Calculated properties

BaSrZnGe in Amm2 by r²SCAN (remark: doubtful) → electron-phonon coupling parameter 0.594, electronic mean free path at T = 300 K 2.376 nm
HfIrSn in F-43m by r²SCAN → electron-phonon coupling parameter 0.749, electronic mean free path at T = 300 K 2.089 nm
VAl in Cm by GGA-PBEsol → electron-phonon coupling parameter 0.524, electronic mean free path at T = 300 K 2.306 nm
Ta3Ru in Immm by r²SCAN → electron-phonon coupling parameter 0.278, electronic mean free path at T = 300 K 12.27 nm
MgTiZn2 in Fm-3m by r²SCAN (remark: doubtful: two programs disagree under PBEsol) → electron-phonon coupling parameter 0.212
Ti2NbPd in Fm-3m by GGA-PBEsol (remark: doubtful: two programs disagree under PBEsol) → electron-phonon coupling parameter 0.702
TiNiSi4 in P4/mmm, -1.6% biaxial strain in the (100) plane by GGA-PBEsol → electron-phonon coupling parameter 0.240, electronic mean free path at T = 300 K 11.27 nm
LiCo2Ge in Fm-3m by GGA-PBEsol → electron-phonon coupling parameter 0.107, electronic mean free path at T = 300 K 21.22 nm
ZrSc in Pmma, superlattice with a 1 + 1 repeat by GGA-PBEsol → electron-phonon coupling parameter 0.906, electronic mean free path at T = 300 K 2.126 nm
YCu3Ga2 in Cmmm, on the lattice of YCu3Al2 by r²SCAN → electron-phonon coupling parameter 0.360, electronic mean free path at T = 300 K 9.968 nm
Heusler ZrNi2Sn by r²SCAN → electron-phonon coupling parameter 0.757, electronic mean free path at T = 300 K 2.819 nm
Ti2Al5 in C2/m by GGA-PBEsol → electron-phonon coupling parameter 0.275, electronic mean free path at T = 300 K 5.634 nm
Ca3InN in Pm-3m by r²SCAN (remark: doubtful: two programs disagree under PBEsol) → electron-phonon coupling parameter 0.287
La2Al3Ga in Pmm2, on the lattice of La2Al3Si by r²SCAN → electron-phonon coupling parameter 0.478, electronic mean free path at T = 300 K 5.060 nm
Ti3HfC3N in Amm2, on the lattice of Ti3NbC3N by r²SCAN → electron-phonon coupling parameter 0.360, electronic mean free path at T = 300 K 10.61 nm
molybdenum ditelluride (MoTe2) in Pnnm by GGA-PBEsol (remark: doubtful) → electron-phonon coupling parameter 0.211, electronic mean free path at T = 300 K 10.45 nm